Simulation summary

Ca4Ag4Te4ICl3 [Cm] | r2SCAN+D3(BJ) | mean separation ⟨d⟩ between iodine and its 3 closest neighbors: 3.148 Å | mean separation ⟨d⟩ between chlorine and its 3 closest neighbors: 2.809 Å
ScNiAl4 [P21/m], Hg substituting for Al (4-fold site), 1 in 16 | PET-MAD-S 1.6 (machine-learned potential) | ΔE_sub: 1.2 eV
As2Te5 [C2/m, #12] | MS-B86bl | density of states within about 0.4 eV of the Fermi energy: 0.203 states/eV per atom
Ca2PtNi3 [R-3m, #166], barium-on-calcium substitution, 1 out of 8 | r2SCAN+SOC (remark: doubtful: it includes the strain energy of another functional's geometry) | ΔE_sub: 1.2 eV